First-principles data

GaSe (space group P-3m1); derived from a calculation of effective masses (r2SCAN on HSE06+D3's structure, without spin-orbit coupling); mean in-plane effective mass of electrons m$_{e}$*: 0.15 m₀
ThRu3C (space group Pm-3m), (221) surface; r2SCAN; vacuum work function: 3.87 eV
La2NI2Cl (space group Ibam); r2SCAN; formation energy from the elements: -2.12 eV per atom
NaFeSe$_{2}$ (space group C2/c); r2SCAN+rVV10; volumetric mass density: 4.13 g cm⁻³; cohesive energy (E$_{coh}$): 3.63 eV per atom
NiTe (space group R$\bar{3}$m); r2SCAN; room-temperature resistivity: 23.6 μΩ cm
monoclinic Li2US3 (space group C2/m); LDA; attenuation length at a wavelength of 30.4 nm from time-dependent DFT: 44.2 nm; attenuation length at a wavelength of 58.4 nm from time-dependent DFT: 19.7 nm; reflectivity at 30.4 nm (TDDFT): 0.35 %; reflectivity at 58.4 nm (TDDFT): 4.4 %; optical penetration depth at 30.4 nm divided by that at 58.4 nm: 2.2
Li$_{5}$Ni$_{3}$N$_{3}$ (space group P$\bar{6}$2m), wavelength: 633, thickness: 10; PBE, for the best-conducting or the mean polarisation; lowest plasmon energy (best-conducting or mean polarization): 4.07 eV
CdAs$_{2}$ (space group I4$_{1}$22); r2SCAN+D4; calculated E$_{g}$ (direct): 1.19 eV
Ca$_{2}$Pd$_{2}$Sn (space group Fdd2); HSE06, intrinsic part, bands filled at 300 K; HSE06 SHC: 29 ħ/e S/cm; unconventional spin Hall conductivity (HSE06, spin polarisation along the spin flow): 68 ħ/e S/cm
AsTeI (space group P-3m1); an independent-particle absorption spectrum (r2SCAN+rVV10, shifted to HSE06's gap); maximum theoretical power conversion efficiency (PCE) of a solar absorber layer 100 nm thick: 24.8 %; birefringence at a wavelength of 589 nm: 0.759; n(589 nm): 4.93; calculated energy of the absorption threshold above the fundamental gap: 0.18 eV
In$_{2}$SnI$_{4}$ (space group Cmmm); r2SCAN+rVV10; formation energy from the elements: -0.46 eV per atom
CaRh$_{2}$P$_{2}$ (space group I4/mmm), compare: structure; LDA; volume in the local-density approximation: 14.93 Å³ per atom; LDA-calculated formation enthalpy ΔH$_{f}$ at 0 K: -1.085 eV per atom
LaCoSi (space group P4/nmm); r2SCAN; volumetric mass density: 6.18 g cm⁻³; E$_{hull}$ (compound itself excluded from the hull): -69 meV/atom; cohesive energy (E$_{coh}$): 5.08 eV per atom; DOS at the Fermi level: 0.30 per eV per atom
BaSc$_{2}$F$_{8}$ (space group Amm2); r2SCAN; formation energy from the elements: -4.19 eV per atom
Rb$_{3}$BAs$_{2}$ (space group C2/c); r2SCAN, of the electrons alone, at long wavelengths; double refraction: 0.473; index of refraction (n): 2.063
Zn2(NO3)Cl3 (space group C2); r2SCAN+rVV10; E$_{hull}$ (compound itself excluded from the hull): 27 meV/atom